First-principles data

gas-phase dissociative electron attachment e⁻ + ScH(NMe2)2 → ScH(NMe2) + NMe2⁻ by CCSD(T)//ωB97X-D3(BJ) (remark: not checked against measurements) => thermochemical threshold energy at 0 K 3.53 eV
gas-phase dissociative ionization e⁻ + Co(CO)2(NO)(SMe2) → Co(CO)2(NO)⁺ + Me2S + 2 e⁻ by r²SCAN-D4//ωB97X-D3(BJ) (remark: not checked against measurements) => thermochemical threshold energy at 0 K 9.49 eV
gas-phase dissociative ionization e⁻ + Co(CO)(NO)(PMe3) → Co(CO)(PMe3)⁺ + NO + 2 e⁻ by ωB97M-V//ωB97X-D3(BJ) (remark: not checked against measurements; spin-contaminated) => thermochemical threshold energy at 0 K 7.13 eV
the gas-phase dissociative electron attachment e⁻ + PtCl2(tmeda) → PtCl(tmeda) + Cl⁻, tmeda: tetramethylethylenediamine by r²SCAN-D4//ωB97X-D3(BJ) (remark: not checked against measurements) => thermochemical threshold energy at 0 K 0.51 eV
the gas-phase dissociative electron attachment e⁻ + CrO2(OH)(OtBu) → CrO(OH)(OtBu)⁻ + O by PBE0-D3(BJ)//ωB97X-D3(BJ) (remark: not checked against measurements; the double hybrid and the other functionals disagree) => thermochemical threshold energy at 0 K 2.43 eV
gas-phase ion-pair formation e⁻ + IrCp(vtms)(CO) → IrCp(CO)⁻ + SiMe3(vinyl)⁺ + e⁻, vtms: vinyltrimethylsilane by PBE0-D3(BJ)//ωB97X-D3(BJ) (remark: not checked against measurements) => thermochemical threshold energy at 0 K 10.14 eV
gas-phase dissociative electron attachment e⁻ + Nb(O)H(OiPr)2 → Nb(O)H(OiPr)⁻ + OiPr by ωB97M-V//ωB97X-D3(BJ) (remark: not checked against measurements; a ground state's spin is unsure) => thermochemical threshold energy at 0 K 3.76 eV
the gas-phase dissociative ionization e⁻ + SnCl3(hfac) → SnCl2(hfac) + Cl⁺ + 2 e⁻, hfac: hexafluoroacetylacetonato by ωB97M-V//ωB97X-D3(BJ) (remark: not checked against measurements) => thermochemical threshold energy at 0 K 16.41 eV
gas-phase dipolar dissociation e⁻ + Cr(C2H4)(CO)5 → Cr(C2H4)(CO)4⁻ + CO⁺ + e⁻ by r²SCAN-D4//ωB97X-D3(BJ) (remark: not checked against measurements) => thermochemical threshold energy at 0 K 13.59 eV
the gas-phase dissociative ionization e⁻ + SiMe2(NHtBu) → SiMe2⁺ + NHtBu + 2 e⁻ by CCSD(T)//ωB97X-D3(BJ) (remark: not checked against measurements) => thermochemical threshold energy at 0 K 11.02 eV
gas-phase dissociative ionization e⁻ + ZrCl3(NMe2) → ZrCl2(NMe2)⁺ + Cl + 2 e⁻ by CCSD(T)//ωB97X-D3(BJ) (remark: not checked against measurements) => thermochemical threshold energy at 0 K 11.82 eV
Mn(CF3)(CO)3⁻ + CO channel of dissociative attachment to Mn(CF3)(CO)4 in the gas phase by r²SCAN-D4//ωB97X-D3(BJ) (remark: not checked against measurements; the double hybrid and the other functionals disagree) => thermochemical threshold energy at 0 K -0.77 eV
gas-phase dissociative ionization e⁻ + TeMe(NEt2) → Te(NEt2)⁺ + CH3 + 2 e⁻ by ωB97M-V//ωB97X-D3(BJ) (remark: not checked against measurements; a ground state's spin is unsure; spin-contaminated) => thermochemical threshold energy at 0 K 9.39 eV
the gas-phase dissociative ionization e⁻ + InMe2(iPr-amd) → InMe(iPr-amd)⁺ + CH3 + 2 e⁻, iPr-amd: N,N'-diisopropylacetamidinato by ωB97M-V//ωB97X-D3(BJ) (remark: not checked against measurements) => thermochemical threshold energy at 0 K 8.10 eV
gas-phase dissociative ionization e⁻ + W(CO)4(PMe3) → W(CO)4 + PMe3⁺ + 2 e⁻ by B2GP-PLYP-D3(BJ)//ωB97X-D3(BJ) (remark: not checked against measurements) => thermochemical threshold energy at 0 K 10.13 eV
the gas-phase dissociative ionization e⁻ + Cr(CO)5(OH2) → Cr(CO)5⁺ + H2O + 2 e⁻ by r²SCAN-D4//ωB97X-D3(BJ) (remark: not checked against measurements; a ground state's spin is unsure) => thermochemical threshold energy at 0 K 9.20 eV